DFT results

Mg3Be2CdTe6 in Cm
functional: optPBE-vdW
hole mass (harmonic mean over directions): 0.418 m_e
energy of mixing from Be5CdTe6 and Mg5CdTe6 in the P31m structure: 38.99 meV/atom

lithium indate (LiInO2) in I-42d
functional: MGGAC
remark: doubtful
hole mass (harmonic mean over directions): 0.983 m_e

Ca2BN2Cl in R-3m
functional: MS-B86bl
remark: doubtful
hole mass (harmonic mean over directions): 4.724 m_e

KNaAu2S2 in Amm2
functional: vdW-DF
hole mass (harmonic mean over directions): 1.088 m_e

Ga4SiGe3O14 in R-3m
functional: WC
remark: doubtful
hole mass (harmonic mean over directions): 1.316 m_e

SnGe4Se2Te3 in Cm
functional: r2SCAN meta-GGA
remark: doubtful
hole mass (harmonic mean over directions): 0.230 m_e

Al2PAsO8 in Cmmm
functional: DFT (PBEsol)
hole mass (harmonic mean over directions): 1.296 m_e
shear modulus (Hill average): 161.1 GPa
Young's modulus (Hill average): 393.5 GPa
Poisson's ratio (Hill average): 0.221
longitudinal speed of sound in a polycrystal: 9.831 km/s

CsK2InCl6 in R-3
functional: r2SCAN meta-GGA
remark: doubtful
hole mass (harmonic mean over directions): 4.194 m_e

Na2TaBiO6 in R3
functional: r2SCAN meta-GGA
hole mass (harmonic mean over directions): 3.697 m_e

Mg2Cd3SeTe4 in R3m
functional: BLYP
hole mass (harmonic mean over directions): 0.263 m_e

NaK2AgO2 in I4/mmm
functional: DFT (PBEsol)
hole mass (harmonic mean over directions): 2.138 m_e
shear modulus (Hill average): 18.10 GPa
Young's modulus (Hill average): 46.39 GPa
elastic constant C11: 60.09 GPa
elastic constant C12: 11.49 GPa

RbMgCsF4 in I4mm
functional: r2SCAN meta-GGA
hole mass (harmonic mean over directions): 2.074 m_e

Sr2GeSiN4 in I-4
functional: DFT (PBEsol)
hole mass (harmonic mean over directions): 1.295 m_e
shear modulus (Hill average): 66.07 GPa
Young's modulus (Hill average): 168.9 GPa
elastic constant C11: 288.5 GPa
elastic constant C12: 74.77 GPa

SrNa2SiTe4 in I-42m
functional: TASK
hole mass (harmonic mean over directions): 0.792 m_e

Be2Al2Si2P5N in P1
functional: HSE06 hybrid DFT
hole mass (harmonic mean over directions): 0.524 m_e

K4Rb2Au4BrCl in I-4m2
functional: DFT (PBEsol)
remark: doubtful: the gap is so narrow that the bands may be inverted
hole mass (harmonic mean over directions): 0.240 m_e

CsLaSeTe in R3m
functional: DFT (PBEsol)
hole mass (harmonic mean over directions): 0.548 m_e
shear modulus (Hill average): 16.47 GPa
Young's modulus (Hill average): 41.84 GPa
elastic constant C11: 53.30 GPa
elastic constant C12: 16.87 GPa

RbNaTeCl6 in P312
functional: DFT (PBEsol)
remark: doubtful: two programs disagree under PBEsol
hole mass (harmonic mean over directions): 4.468 m_e

ZrTiPdPtSi2 in I212121
functional: DFT (PBEsol)
hole mass (harmonic mean over directions): 0.690 m_e
shear modulus (Hill average): 66.22 GPa
Young's modulus (Hill average): 175.0 GPa
highest zone-centre vibration of the computed cell: 345.4 cm⁻¹
energy of mixing from ZrTiPt2Si2 and ZrTiPd2Si2 in the P-4m2 structure: 0.417 meV/atom
Poisson's ratio (Hill average): 0.321

BaCdO2 in P3121
functional: WC
remark: doubtful
hole mass (harmonic mean over directions): 4.860 m_e

PSN (Pb2ScNbO6) in R-3
functional: DFT (PBEsol)
hole mass (harmonic mean over directions): 0.629 m_e

MgCd4Te2Se3 in P1
functional: vdW-DF3-opt2
hole mass (harmonic mean over directions): 0.201 m_e

In2AlGaS4 in Cm
functional: OFR2
hole mass (harmonic mean over directions): 0.496 m_e
energy of mixing from InAlS2 and InGaS2 in the Ima2 structure: 1.803 meV/atom

Li2BeSi in F-43m
functional: WC
hole mass (harmonic mean over directions): 0.111 m_e

NaScSTe in Cc
functional: r2SCAN meta-GGA
hole mass (harmonic mean over directions): 0.584 m_e

Sr2SiO4 in I4/mmm
functional: MVS
hole mass (harmonic mean over directions): 1.183 m_e

MgZn3S2Te2 in R3m
functional: r2SCAN meta-GGA
hole mass (harmonic mean over directions): 0.354 m_e

NaNCO in R3m, at 10 GPa
functional: r2SCAN+rVV10
hole mass (harmonic mean over directions): 1.731 m_e

Rb2KTlCl4 in P2/m
functional: DFT-LDA
remark: doubtful
hole mass (harmonic mean over directions): 1.407 m_e

NaInGeO4 in I-4
functional: r2SCAN meta-GGA
remark: doubtful
hole mass (harmonic mean over directions): 6.026 m_e

YSc6AlN8 in Cmmm
functional: r2SCAN meta-GGA
hole mass (harmonic mean over directions): 0.366 m_e

PbHgSSe in P3m1
functional: TM
hole mass (harmonic mean over directions): 0.632 m_e